| compound | system | functional | result |
|---|---|---|---|
| N2H4 adsorbed on a freestanding MoS2 monolayer with one S vacancy per 16 top-layer S sites | coverage 0.72 × 10¹⁴ cm⁻², molecular state | r2SCAN+rVV10 | shortest bond length between an N atom of the adsorbate and an Mo atom of the surface 2.55 Å; shortest N-H···S hydrogen bond length, from adsorbate H to acceptor S 2.45 Å; largest-magnitude change in N-H bond length on adsorption (signed) 0.009 Å; maximum adsorption-induced N–N bond length change 0.008 Å |
| NO adsorbed on Mo(110) precovered with 8.9 Cl per nm² | 1.12 nm² cell | rev-vdW-DF2 | closest N(ads)–Mo(surf) contact 2.02 Å; closest O(ads)–Mo(surf) contact 2.10 Å; N–O bond length in the adsorbate 1.42 Å |